DFT results

crystal; symmetry; functional; result
Y2Rh5As2; P4/mmm; r2SCAN meta-GGA; "imaginary part of the interband dielectric function at 0.5 eV 54; imaginary part of the interband dielectric function at 0.75 eV 50; imaginary part of the interband dielectric function at 1 eV 44; imaginary part of the interband dielectric function at 1.25 eV 45; imaginary part of the interband dielectric function at 1.5 eV 32; imaginary part of the interband dielectric function at 2 eV 19"
Mn3Ga2Cl8; C2/m; r2SCAN+U+rVV10; "hole effective mass at 15 degrees from the direction perpendicular to the bc plane 2.2 m0; effective mass of holes at 15° to the c-axis 3.3 m0; hole effective mass along b 3.7 m0"